Calculated properties

Calculations on ZrTiSe4 (P2/m) (+1% biaxial strain in the (100) plane) with DFT (LDA) yield an energy relative to the unstrained cell of 1.855 meV/atom and a mean in-plane stress, positive in tension of 1.361 GPa.